optB86b-vdW predicts that CuPt-ordered Ga2AsP has a crystallographic density D_x of 4.67 g cm⁻³ and a formation energy with respect to competing phases of 10 meV/atom.

DFT-r2SCAN predicts that ZrCo2Si2 (space group I4/mmm) has a crystallographic density D_x of 6.63 g cm⁻³, a formation energy with respect to competing phases of -57 meV/atom, a cohesive energy of 5.64 eV atom⁻¹ and a DOS at the Fermi level of 0.41 per eV per atom.

r2SCAN+rVV10 predicts that AgBa2O2I (space group R-3m) has a crystallographic density D_x of 5.30 g cm⁻³, a formation energy with respect to competing phases of 51 meV/atom and a cohesive energy of 4.52 eV atom⁻¹.

DFT-r2SCAN gives Mn3Ni4Sb3 (space group Imm2) a crystallographic density D_x of 8.08 g cm⁻³, a formation energy with respect to competing phases of 50 meV/atom, a cohesive energy of 3.89 eV atom⁻¹ and a DOS at the Fermi level of 0.41 per eV per atom.

r2SCAN+rVV10 predicts that BaIrAl (space group P4/nmm) has a crystallographic density D_x of 7.95 g cm⁻³, a formation energy with respect to competing phases of 105 meV/atom, a cohesive energy of 5.10 eV atom⁻¹ and a DOS at the Fermi level of 0.44 per eV per atom.

When Al6C3N2 (R-3m) is measured, the density is 3.04 g/cm³. DFT-r2SCAN predicts that Al6C3N2 (space group R-3m) has a crystallographic density D_x of 3.04 g cm⁻³, a formation energy with respect to competing phases of 101 meV/atom, a cohesive energy of 5.54 eV atom⁻¹ and a DOS at the Fermi level of 0.05 per eV per atom.

DFT-r2SCAN predicts that AgAuS2 (space group C2/m) has a crystallographic density D_x of 7.26 g cm⁻³, a formation energy with respect to competing phases of -6 meV/atom and a cohesive energy of 3.17 eV atom⁻¹.

DFT-r2SCAN gives TiV2Fe5Ge2 (space group R-3m) a crystallographic density D_x of 7.88 g cm⁻³, a formation energy with respect to competing phases of 100 meV/atom, a cohesive energy of 4.69 eV atom⁻¹ and a DOS at the Fermi level of 0.49 per eV per atom.

DFT-r2SCAN predicts that YTaON2 (space group Cmcm) has a crystallographic density D_x of 8.72 g cm⁻³ and a cohesive energy of 7.07 eV atom⁻¹.

r2SCAN+rVV10 predicts that Na4OI2 (space group I4/mmm) has a crystallographic density D_x of 3.58 g cm⁻³, a formation energy with respect to competing phases of -6 meV/atom and a cohesive energy of 2.93 eV atom⁻¹.

DFT-r2SCAN gives RbSrPd4 (space group F-43m) a crystallographic density D_x of 8.07 g cm⁻³, a formation energy with respect to competing phases of 39 meV/atom, a cohesive energy of 3.49 eV atom⁻¹ and a DOS at the Fermi level of 0.48 per eV per atom.

DFT-r2SCAN predicts that PrNi2P2 (space group I4/mmm) has a crystallographic density D_x of 7.08 g cm⁻³, a formation energy with respect to competing phases of 2 meV/atom and a DOS at the Fermi level of 0.34 per eV per atom.

In experiments on WGe2 (I4/mmm), the density is 12.1 g/cm³ (MoSi2 type, X-ray density, Ge-rich limit of homogeneity range, X-ray powder diffraction). r2SCAN+rVV10 gives tungsten digermanide (space group I4/mmm) a crystallographic density D_x of 12.20 g cm⁻³, a formation energy with respect to competing phases of 87 meV/atom, a cohesive energy of 5.42 eV atom⁻¹ and a DOS at the Fermi level of 0.19 per eV per atom.

DFT-r2SCAN predicts that Ra2ThO4 (space group Pbam) has a crystallographic density D_x of 8.65 g cm⁻³, a formation energy with respect to competing phases of 2 meV/atom and a cohesive energy of 6.16 eV atom⁻¹.

DFT-r2SCAN gives CaYPd6 (space group Pmma) a crystallographic density D_x of 9.29 g cm⁻³, a formation energy with respect to competing phases of 26 meV/atom, a cohesive energy of 4.55 eV atom⁻¹ and a DOS at the Fermi level of 0.63 per eV per atom.

DFT-r2SCAN predicts that Li3Ba4SiP2 (space group R3m) has a crystallographic density D_x of 3.42 g cm⁻³.